Calculated properties

Within r2SCAN, diffusion of S along the fcc Rh Σ5 (210)[001] symmetric tilt GB (remark: this method missed its lab check) is found to have a segregation energy from its most stable site in bulk Rh (negative if bound) of -1.80 eV.